Calculated properties

Within r²SCAN, S substituting for Ni at the metastable form of the coincidence interface of Si-terminated NiSi2(111) with N-terminated TiN(111) (one solute atom per 0.88 nm², matched at 7:12 surface cells, rotated by 10.9°, TiN strained by -2.8% and -2.8%) (remark: not checked against measurements; an idealized interface, with no sites tried inside the TiN; the clean interface may be only metastable; the fracture surfaces are metastable; the conductor would break within itself first) is found to have a free surface segregation energy, bulk NiSi2 substitutional site → NiSi2 fracture surface (negative when surface-bound) of -5.58 eV.